{"formula": "gallium(II) sulfide", "case": "atomically thin sheet", "xc": "HSE06@PBE", "calculated smallest direct gap [eV]": 3.695}
{"formula": "GeSb2STe3", "case": "sheet", "xc": "HSEsol", "remark": "doubtful", "electron affinity [eV]": 4.3}